Computed values

We ran r2SCAN on V_O + F near the Al₂O₃/In₀.₅Ga₀.₅As(110) interface (0.3 Å into the amorphous Al2O3 from interface 1, the upper (110) face of In0.5Ga0.5As against Al2O3) (remark: one site in one model; one charge is only metastable; the glass itself may hold the carrier; the same calculation in HSE06 missed its lab check) and found that its (+1/0) charge transition level above the VBM of In₀.₅Ga₀.₅As is 0.74 eV, its (+1/-1) charge transition level above the VBM of In₀.₅Ga₀.₅As is 0.77 eV and its (0/-1) charge transition level above the VBM of In₀.₅Ga₀.₅As is 0.80 eV.